Simulation summary

Formula & Symmetry & System & Method & Remark & Result \\
\hline
tetragonal Cs₂SCl₄Br₂ & #139 & - & r²SCAN & - & lattice parameter along the a axis 7.525 Å; cell length c 10.14 Å \\
alpha-Ta & - & substitutional Ni, 1/32 substitution & GGA-PBEsol & - & ΔE_sub 0.07 eV \\
orthorhombic Cu₄Mg₂SiGeSe₈ & #38 & - & HSE06 & - & calculated band gap E_g 1.55 eV \\
hexagonal Co₃Ni₃Cu & #176 & (101̄0) facet, t_film = 11.3 Å & HSE06 & doubtful: it includes the strain energy of another functional's geometry & surface formation energy 1.69 J/m2 \\